DFT results

SOGGA predicts that Ga2AgNaSe4 (I-4) (remark: doubtful) has an average ε∞ of 7.372 and an isotropically averaged refractive index n(λ → ∞) of 2.715.

GGA-PBEsol gives K4ZnP2 (R-3m) (remark: doubtful) an average ε∞ of 4.734 and an isotropically averaged refractive index n(λ → ∞) of 2.176.

GGA-PBEsol predicts that BiAl2BO6 (C2) has an average ε∞ of 3.764 and an isotropically averaged refractive index n(λ → ∞) of 1.940.

GGA-PBEsol predicts that AgCuY2Se4 (Pm) (remark: doubtful) has an average ε∞ of 9.522 and an isotropically averaged refractive index n(λ → ∞) of 3.086.

GGA-PBEsol gives MgKSbBr2Cl4 (C2) an average ε∞ of 3.359 and an isotropically averaged refractive index n(λ → ∞) of 1.833.

N12 predicts that calcium nitride fluoride (Ca2NF) (Fd-3m) has an average ε∞ of 4.303, an isotropically averaged refractive index n(λ → ∞) of 2.074 and a ne − no of 0.000.

GGA-PBEsol gives ScTaO4 (Cmmm) an average ε∞ of 5.353 and an isotropically averaged refractive index n(λ → ∞) of 2.314.

GGA-PBEsol predicts that Ta2AlLuO8 (P2) has an average ε∞ of 4.756 and an isotropically averaged refractive index n(λ → ∞) of 2.181.

N12 predicts that Bi3SbS6 (Cmc2_1) has an average ε∞ of 10.78 and an isotropically averaged refractive index n(λ → ∞) of 3.283.

LDA predicts that K2ICl (P4/mmm) has an average ε∞ of 2.684, an isotropically averaged refractive index n(λ → ∞) of 1.638 and a ne − no of -0.013.

GGA-PBEsol predicts that strontium yttrate (SrY2O4) (Cmcm) has an average ε∞ of 4.195 and an isotropically averaged refractive index n(λ → ∞) of 2.048.

GGA-PBEsol predicts that Rb2PoBr6 (Fm-3m) has an average ε∞ of 4.066, an isotropically averaged refractive index n(λ → ∞) of 2.017 and a ne − no of 0.000.

GGA-PBEsol gives BiSr2SbO6 (R3) an average ε∞ of 4.459, an isotropically averaged refractive index n(λ → ∞) of 2.111 and a ne − no of -0.190.

AK13 predicts that magnesium orthogermanate (Mg2GeO4) (Imma) has an average ε∞ of 2.903 and an isotropically averaged refractive index n(λ → ∞) of 1.704. When Mg2GeO4 (spinel, Fd-3m) is measured, the refractive index is 1.768 (at 589 nm).

r²SCAN predicts that zinc orthogermanate (Zn2GeO4) (R-3) has an average ε∞ of 3.295, an isotropically averaged refractive index n(λ → ∞) of 1.815 and a ne − no of 0.035. In the lab, it shows a refractive index of 1.802 (hexagonal, at 589 nm, along c).

r²SCAN gives GaInP2 (Cm) an average ε∞ of 9.657 and an isotropically averaged refractive index n(λ → ∞) of 3.108.